## low-density non-crystalline InGaZnO$_{4}$ (mass density 5.53 g/cm³), Zn atom (neighbours O at 1.87, 1.95 and 2.00 Å; nearest metal In at 3.02 Å; 2.02 Å from the defect) at an O vacancy (charge +1; the missing O was bonded to 2 In, 1 Ga and 1 Zn; nearest metals Ga at 1.7 Å, Zn at 2.0 Å, In at 2.5 Å, In at 2.9 Å and Ga at 3.2 Å)
HSE06 on r2SCAN geometries results
remark: not checked against measurements; a learned potential made the glass; the isotropic part lacks core polarization; this form is never the stable one in HSE06
A$_{iso}$(⁶⁷Zn): 84.6 MHz
zinc-67 principal hyperfine parameter A of smallest magnitude: 77.6 MHz
intermediate-magnitude principal component of the zinc-67 hyperfine interaction: 80.5 MHz
⁶⁷Zn HFC tensor principal value of greatest magnitude: 95.7 MHz

## amorphous Ga-Zn oxide (Ga:Zn = 1:1), Zn atom (neighbours O at 1.98, 2.03, 2.07, 2.09 and 2.16 Å; nearest metal Ga at 2.92 Å; 4.75 Å from the defect) at an O vacancy holding one H (charge 0; as H on metal; the missing O was bonded to 2 Ga and 1 Zn; nearest metals Ga at 1.8 Å, Ga at 2.0 Å, Zn at 2.4 Å, Ga at 3.6 Å and Ga at 3.7 Å)
r2SCAN results
remark: not checked against measurements; a learned potential made the glass; the isotropic part lacks core polarization; this form is never the stable one in HSE06
A$_{iso}$(⁶⁷Zn): 10.1 MHz
zinc-67 principal hyperfine parameter A of smallest magnitude: 9.0 MHz
intermediate-magnitude principal component of the zinc-67 hyperfine interaction: 9.8 MHz
⁶⁷Zn HFC tensor principal value of greatest magnitude: 11.6 MHz

## Ga-Zn-O in the amorphous phase (Ga:Zn at. ratio 1:2), Zn atom (neighbours O at 1.89, 1.92, 2.10, 2.23 and 2.31 Å; nearest metal Ga at 2.78 Å; 6.88 Å from the defect) at an O vacancy holding one H (charge 0; as H on metal; the missing O was bonded to 2 Ga and 1 Zn; nearest metals Zn at 1.6 Å, Ga at 1.8 Å, Zn at 3.0 Å, Ga at 3.0 Å and Zn at 3.4 Å)
HSE06 on r2SCAN geometries results
remark: not checked against measurements; a learned potential made the glass; the isotropic part lacks core polarization; this form is never the stable one in HSE06
A$_{iso}$(⁶⁷Zn): -6.5 MHz
zinc-67 principal hyperfine parameter A of smallest magnitude: -6.3 MHz
intermediate-magnitude principal component of the zinc-67 hyperfine interaction: -6.6 MHz
⁶⁷Zn HFC tensor principal value of greatest magnitude: -6.7 MHz

## Ga-Zn-O in the amorphous phase (Ga:Zn at. ratio 1:5), Zn atom (neighbours O at 1.94, 1.97, 2.01 and 2.08 Å; nearest metal Zn at 2.86 Å; 4.21 Å from the defect) at interstitial H (charge 0; as H on metal; nearest metals Zn at 1.7 Å, Zn at 1.8 Å, Zn at 3.0 Å, Zn at 3.2 Å and Zn at 3.3 Å)
r2SCAN results
remark: a learned potential made the glass; the isotropic part lacks core polarization; this form is never the stable one in HSE06
A$_{iso}$(⁶⁷Zn): -9.5 MHz
zinc-67 principal hyperfine parameter A of smallest magnitude: -7.8 MHz
intermediate-magnitude principal component of the zinc-67 hyperfine interaction: -9.7 MHz
⁶⁷Zn HFC tensor principal value of greatest magnitude: -11.0 MHz